Relaxed structures from a DFT study of C on As's site next to a vacancy of As in GaAs (F-43m)

They can include metastable forms and reference structures, such as a clean host or a free molecule. Learned potentials proposed many of the starting structures, and made any amorphous part.

A periodic cell (As106CGa108), relaxed in HSE06:
215
Lattice="0 0 -17.0037 17.0042 0 0 0 -17.0043 0" pbc="T T T"
Ga 5.699 -11.294 -16.971
Ga 5.909 -0.231 -16.778
As 1.617 -15.518 -15.783
As 12.757 -15.587 -15.595
As 7.108 -15.544 -15.559
As 4.269 -12.757 -15.637
As 15.609 -12.763 -15.606
As 9.916 -12.748 -15.584
As 1.426 -9.918 -15.599
As 7.104 -9.877 -15.57
As 12.76 -9.925 -15.591
As 4.253 -7.061 -15.612
As 9.933 -7.071 -15.587
As 15.587 -7.084 -15.592
As 7.079 -4.255 -15.593
As 1.418 -4.244 -15.597
As 12.768 -4.229 -15.598
As 4.213 -1.447 -15.577
As 9.897 -1.418 -15.613
As 15.643 -1.383 -15.631
Ga 0.107 -14.183 -14.276
Ga 2.821 -16.955 -14.201
Ga 14.199 -16.998 -14.191
Ga 11.339 -14.171 -14.175
Ga 5.64 -14.138 -14.159
Ga 2.841 -11.348 -14.197
Ga 8.503 -11.324 -14.165
Ga 14.185 -11.347 -14.178
Ga 0.004 -8.504 -14.177
Ga 5.666 -8.475 -14.167
Ga 11.344 -8.502 -14.17
Ga 2.836 -5.665 -14.18
Ga 8.508 -5.665 -14.165
Ga 14.173 -5.66 -14.175
Ga 5.68 -2.854 -14.15
Ga 0.007 -2.817 -14.184
Ga 11.336 -2.825 -14.18
Ga 8.521 -0.012 -14.148
As 4.253 -15.586 -12.754
As 15.642 -15.572 -12.81
As 1.433 -12.761 -12.773
As 12.757 -12.756 -12.757
As 4.256 -9.924 -12.761
As 15.591 -9.921 -12.758
As 1.421 -7.083 -12.758
As 12.757 -7.079 -12.755
As 9.922 -4.239 -12.751
As 15.594 -4.238 -12.763
As 1.426 -1.394 -12.776
As 12.762 -1.404 -12.761
As 9.924 -15.582 -12.742
As 7.088 -12.749 -12.748
As 9.924 -9.917 -12.746
As 7.086 -7.073 -12.739
As 4.245 -4.254 -12.745
As 7.083 -1.415 -12.744
Ga 14.192 -14.177 -11.359
Ga 0.003 -16.997 -11.347
Ga 2.837 -14.171 -11.332
Ga 8.493 -14.174 -11.322
Ga 0.005 -11.346 -11.348
Ga 5.663 -11.346 -11.321
Ga 11.337 -11.342 -11.328
Ga 2.839 -8.5 -11.333
Ga 8.499 -8.506 -11.325
Ga 14.172 -8.502 -11.338
Ga 0.004 -5.66 -11.341
Ga 5.669 -5.662 -11.315
Ga 11.338 -5.665 -11.334
Ga 2.839 -2.809 -11.342
Ga 8.506 -2.83 -11.32
Ga 14.179 -2.827 -11.332
Ga 5.66 0 -11.324
Ga 11.333 -0.003 -11.318
As 1.417 -15.588 -9.921
As 7.075 -15.592 -9.905
As 12.75 -15.58 -9.911
As 4.254 -12.778 -9.893
As 9.912 -12.758 -9.906
As 15.588 -12.756 -9.924
As 1.42 -9.926 -9.923
As 7.08 -9.927 -9.905
As 12.751 -9.918 -9.917
As 4.247 -7.074 -9.897
As 9.917 -7.082 -9.915
As 15.587 -7.08 -9.924
As 1.42 -4.234 -9.928
As 7.083 -4.238 -9.905
As 12.751 -4.241 -9.918
As 4.248 -1.411 -9.905
As 9.892 -1.4 -9.885
As 15.606 -1.412 -9.909
Ga 2.824 -16.995 -8.483
Ga 0.003 -14.171 -8.504
Ga 5.65 -14.22 -8.451
Ga 11.301 -14.182 -8.465
Ga 8.487 -11.354 -8.477
Ga 2.834 -11.344 -8.496
Ga 14.162 -11.343 -8.501
Ga -0.001 -8.503 -8.507
Ga 5.66 -8.511 -8.484
Ga 11.331 -8.505 -8.495
Ga 8.499 -5.666 -8.495
Ga 14.169 -5.664 -8.501
Ga 2.831 -5.629 -8.481
Ga 0.032 -2.826 -8.474
Ga 5.675 -2.82 -8.474
Ga 11.327 -2.829 -8.496
Ga 14.169 -0.001 -8.5
Ga 8.446 -0.002 -8.438
As 15.59 -15.588 -7.085
As 1.416 -12.76 -7.079
As 7.056 -12.774 -7.055
As 12.745 -12.762 -7.073
As 4.246 -9.937 -7.064
As 9.91 -9.925 -7.075
As 15.581 -9.921 -7.088
As 1.414 -7.074 -7.095
As 7.081 -7.086 -7.081
As 12.745 -7.08 -7.082
As 9.906 -4.241 -7.078
As 15.585 -4.24 -7.087
As 12.738 -1.406 -7.079
As 4.259 -15.664 -7.015
As 9.843 -15.577 -7.017
As 4.25 -4.209 -7.048
As 1.48 -1.441 -7.036
As 6.999 -1.384 -6.995
Ga 11.307 -17.001 -5.656
Ga 2.851 -14.182 -5.679
Ga 14.175 -14.177 -5.66
Ga 11.306 -11.362 -5.655
Ga -0.001 -11.336 -5.67
Ga 2.834 -8.487 -5.677
Ga 8.492 -8.503 -5.66
Ga 14.166 -8.499 -5.667
Ga 5.673 -5.653 -5.672
Ga 11.322 -5.662 -5.665
Ga 0.027 -5.632 -5.674
Ga 8.467 -2.827 -5.674
Ga 14.163 -2.825 -5.669
Ga 0.014 -0.014 -5.693
Ga 5.65 -11.366 -5.625
Ga 8.335 -14.231 -5.55
Ga 3.053 -2.67 -5.511
Ga 5.413 -0.225 -5.417
As 1.485 -15.645 -4.251
As 12.745 -15.589 -4.251
As 1.398 -9.888 -4.27
As 4.247 -7.074 -4.258
As 15.59 -7.058 -4.262
As 1.479 -4.2 -4.287
As 12.734 -4.234 -4.251
C 4.232 -1.472 -4.302
As 15.596 -1.417 -4.257
As 4.225 -12.786 -4.197
As 9.863 -12.79 -4.24
As 15.62 -12.781 -4.246
As 7.07 -9.921 -4.243
As 12.742 -9.931 -4.249
As 9.888 -7.062 -4.244
As 7.009 -4.177 -4.244
As 9.868 -1.393 -4.242
As 6.803 -15.617 -4.075
Ga 2.833 -0.48 -3.323
Ga 5.384 -2.648 -3.093
Ga 2.804 -11.311 -2.868
Ga 0.016 -2.857 -2.86
Ga 8.434 -16.957 -2.834
Ga 0.056 -14.2 -2.819
Ga 11.323 -14.174 -2.834
Ga 8.461 -11.36 -2.828
Ga 14.183 -11.352 -2.839
Ga 5.65 -8.497 -2.834
Ga 11.314 -8.501 -2.836
Ga 16.99 -8.489 -2.841
Ga 2.813 -5.663 -2.845
Ga 14.16 -5.657 -2.843
Ga 8.447 -5.62 -2.846
Ga 11.311 -2.805 -2.842
Ga 14.174 -0.001 -2.845
Ga 5.309 -14.236 -2.47
As 4.263 -4.214 -1.502
As 6.997 -1.456 -1.528
As 1.494 -1.414 -1.484
As 9.902 -15.589 -1.419
As 15.6 -15.592 -1.432
As 1.487 -12.783 -1.429
As 7.022 -12.767 -1.4
As 12.75 -12.758 -1.423
As 4.248 -9.925 -1.421
As 9.898 -9.931 -1.418
As 15.604 -9.936 -1.423
As 1.411 -7.084 -1.423
As 7.08 -7.078 -1.427
As 12.749 -7.086 -1.422
As 9.906 -4.241 -1.429
As 15.592 -4.246 -1.425
As 12.75 -1.408 -1.424
Ga 3.242 -14.225 -0.378
Ga 2.842 -2.88 -0.052
Ga 0.089 -16.958 -0.048
Ga 11.331 -16.998 -0.007
Ga 14.179 -14.174 -0.013
Ga 8.505 -14.14 -0.026
Ga 0.04 -11.363 -0.014
Ga 11.336 -11.335 -0.005
Ga 2.841 -8.498 -0.015
Ga 8.512 -8.479 -0.004
Ga 14.178 -8.511 -0.009
Ga 0.001 -5.668 -0.006
Ga 11.342 -5.651 -0.005
Ga 5.664 -5.637 -0.045
Ga 8.462 -2.839 -0.031
Ga 14.192 -2.808 -0.013

A periodic cell (As106CGa108, charge -1, net moment 1 μB), relaxed in HSE06:
215
Lattice="0 0 -17.0037 17.0042 0 0 0 -17.0043 0" pbc="T T T"
Ga 8.484 -14.169 -16.987
Ga 5.705 -11.302 -16.969
As 1.643 -15.524 -15.794
As 7.064 -15.604 -15.607
As 12.756 -15.593 -15.597
As 4.288 -12.773 -15.633
As 9.92 -12.755 -15.582
As 15.615 -12.769 -15.606
As 1.43 -9.926 -15.599
As 7.11 -9.881 -15.568
As 12.762 -9.93 -15.591
As 4.257 -7.063 -15.611
As 9.936 -7.072 -15.587
As 15.59 -7.09 -15.592
As 1.423 -4.251 -15.595
As 7.08 -4.25 -15.595
As 12.769 -4.231 -15.598
As 4.266 -1.416 -15.615
As 9.887 -1.421 -15.618
As 15.651 -1.386 -15.632
Ga 0.124 -14.195 -14.289
Ga 2.846 -16.995 -14.23
Ga 14.203 -17.002 -14.194
Ga 5.688 -14.167 -14.183
Ga 11.339 -14.179 -14.17
Ga 2.851 -11.363 -14.205
Ga 14.189 -11.354 -14.179
Ga 8.509 -11.333 -14.162
Ga 0.01 -8.51 -14.178
Ga 5.67 -8.478 -14.168
Ga 11.346 -8.505 -14.172
Ga 2.841 -5.666 -14.175
Ga 8.504 -5.66 -14.172
Ga 14.175 -5.662 -14.177
Ga 0.015 -2.822 -14.182
Ga 5.667 -2.829 -14.182
Ga 11.33 -2.821 -14.189
Ga 8.489 -0.002 -14.184
As 4.259 -15.592 -12.775
As 9.917 -15.595 -12.753
As 15.65 -15.576 -12.815
As 1.44 -12.77 -12.776
As 12.762 -12.762 -12.756
As 4.26 -9.931 -12.765
As 15.595 -9.927 -12.759
As 1.425 -7.088 -12.757
As 12.76 -7.082 -12.755
As 4.255 -4.249 -12.753
As 9.923 -4.239 -12.754
As 15.597 -4.242 -12.762
As 1.433 -1.396 -12.778
As 7.083 -1.418 -12.755
As 12.763 -1.407 -12.763
As 7.094 -12.757 -12.746
As 9.929 -9.92 -12.745
As 7.089 -7.073 -12.74
Ga 0.01 -17.002 -11.35
Ga 14.198 -14.184 -11.361
Ga 0.011 -11.354 -11.352
Ga 2.851 -14.185 -11.344
Ga 8.502 -14.182 -11.326
Ga 5.668 -11.354 -11.324
Ga 11.342 -11.347 -11.328
Ga 2.844 -8.506 -11.335
Ga 8.501 -8.508 -11.327
Ga 14.176 -8.506 -11.339
Ga 0.008 -5.663 -11.34
Ga 5.667 -5.658 -11.32
Ga 11.338 -5.665 -11.337
Ga 2.845 -2.815 -11.347
Ga 8.502 -2.825 -11.328
Ga 14.181 -2.828 -11.334
Ga 5.661 -0.002 -11.338
Ga 11.331 -0.002 -11.324
As 1.424 -15.592 -9.924
As 7.078 -15.597 -9.908
As 12.754 -15.585 -9.911
As 4.257 -12.785 -9.897
As 9.918 -12.763 -9.905
As 15.593 -12.762 -9.924
As 1.424 -9.933 -9.924
As 7.083 -9.931 -9.906
As 12.756 -9.922 -9.917
As 4.251 -7.076 -9.899
As 9.921 -7.085 -9.915
As 15.591 -7.084 -9.923
As 1.425 -4.237 -9.927
As 7.086 -4.239 -9.906
As 12.754 -4.244 -9.918
As 4.253 -1.413 -9.909
As 9.894 -1.403 -9.887
As 15.61 -1.414 -9.908
Ga 2.83 -17 -8.483
Ga 0.01 -14.178 -8.504
Ga 5.655 -14.226 -8.452
Ga 11.304 -14.188 -8.462
Ga 2.839 -11.352 -8.497
Ga 8.491 -11.36 -8.478
Ga 14.166 -11.349 -8.501
Ga 0.004 -8.508 -8.507
Ga 5.663 -8.513 -8.488
Ga 11.333 -8.509 -8.496
Ga 8.501 -5.667 -8.496
Ga 14.172 -5.666 -8.501
Ga 2.836 -5.631 -8.48
Ga 0.039 -2.826 -8.472
Ga 5.679 -2.82 -8.473
Ga 11.328 -2.831 -8.497
Ga 14.174 -0.004 -8.497
Ga 8.447 -0.006 -8.438
As 15.599 -15.594 -7.08
As 1.421 -12.766 -7.077
As 7.059 -12.777 -7.055
As 12.75 -12.768 -7.072
As 4.248 -9.936 -7.069
As 9.914 -9.93 -7.075
As 15.585 -9.926 -7.087
As 1.418 -7.077 -7.095
As 7.085 -7.091 -7.082
As 12.749 -7.083 -7.081
As 9.91 -4.244 -7.078
As 15.589 -4.242 -7.086
As 12.74 -1.408 -7.077
As 4.264 -15.668 -7.014
As 9.842 -15.58 -7.013
As 4.256 -4.212 -7.045
As 1.49 -1.446 -7.03
As 7.003 -1.387 -6.99
Ga 2.858 -14.185 -5.673
Ga 14.18 -14.183 -5.656
Ga 11.308 -11.369 -5.654
Ga 0.004 -11.341 -5.669
Ga 2.838 -8.489 -5.675
Ga 8.496 -8.508 -5.658
Ga 14.17 -8.503 -5.666
Ga 5.681 -5.656 -5.669
Ga 11.326 -5.664 -5.664
Ga 0.033 -5.633 -5.672
Ga 8.471 -2.832 -5.667
Ga 14.168 -2.827 -5.666
Ga 0.029 -0.016 -5.683
Ga 11.305 -0.002 -5.651
Ga 5.65 -11.365 -5.631
Ga 8.327 -14.238 -5.539
Ga 3.068 -2.672 -5.498
Ga 5.419 -0.222 -5.404
As 1.402 -9.891 -4.269
As 4.251 -7.076 -4.255
As 15.594 -7.061 -4.262
As 1.486 -4.204 -4.283
C 4.247 -1.479 -4.293
As 15.603 -1.42 -4.253
As 1.504 -15.651 -4.236
As 12.746 -15.593 -4.247
As 4.233 -12.782 -4.202
As 9.865 -12.796 -4.237
As 15.625 -12.787 -4.245
As 7.074 -9.926 -4.243
As 12.746 -9.937 -4.249
As 9.894 -7.067 -4.244
As 7.013 -4.184 -4.24
As 12.738 -4.235 -4.249
As 9.867 -1.394 -4.237
As 6.796 -15.614 -4.056
Ga 2.859 -0.49 -3.294
Ga 5.428 -2.625 -3.067
Ga 2.805 -11.319 -2.868
Ga 0.025 -2.861 -2.854
Ga 8.406 -16.99 -2.814
Ga 0.066 -14.202 -2.814
Ga 11.315 -14.188 -2.824
Ga 8.46 -11.371 -2.823
Ga 14.186 -11.359 -2.838
Ga 5.655 -8.502 -2.832
Ga 11.317 -8.507 -2.835
Ga 16.994 -8.491 -2.84
Ga 2.826 -5.659 -2.835
Ga 14.162 -5.66 -2.842
Ga 8.455 -5.621 -2.844
Ga 11.307 -2.811 -2.838
Ga 14.177 -0.006 -2.842
Ga 5.288 -14.228 -2.436
As 4.266 -4.204 -1.496
As 1.501 -1.43 -1.473
As 6.957 -1.42 -1.479
As 9.886 -15.594 -1.416
As 15.606 -15.596 -1.431
As 1.493 -12.788 -1.422
As 7.034 -12.777 -1.387
As 12.751 -12.765 -1.423
As 4.252 -9.931 -1.421
As 9.9 -9.936 -1.417
As 15.605 -9.938 -1.424
As 1.417 -7.087 -1.422
As 7.083 -7.079 -1.426
As 12.751 -7.089 -1.421
As 15.595 -4.25 -1.423
As 9.9 -4.236 -1.422
As 12.75 -1.411 -1.423
Ga 3.297 -14.233 -0.408
Ga 5.558 -16.904 -0.103
Ga 8.427 -2.812 -0.051
Ga 0.104 -16.958 -0.048
Ga 11.32 -17.001 -0.009
Ga 14.182 -14.18 -0.011
Ga 0.042 -11.368 -0.02
Ga 11.336 -11.343 -0.002
Ga 2.847 -8.503 -0.013
Ga 8.514 -8.481 -0.003
Ga 14.179 -8.515 -0.01
Ga 0.007 -5.672 -0.003
Ga 5.665 -5.63 -0.046
Ga 11.34 -5.647 -0.011
Ga 2.868 -2.864 -0.012
Ga 14.195 -2.809 -0.012
